First-principles data

With DFT-r2SCAN, we obtain for the V_O-Mg_Sc associate in cubic Sc2O3 [Ia-3] (charge -1, on the Sc site with 6 O at 2.12 Å, atom: Sc with 5 O at 2.07 to 2.17 Å, 2.1 Å from the defect) (remark: leaves out electrons in basins with no nucleus) a ground-state partial charge on scandium from Bader analysis of 1.70 e and a Bader charge difference Δq of Sc (defective minus pristine crystal) of -0.37 e.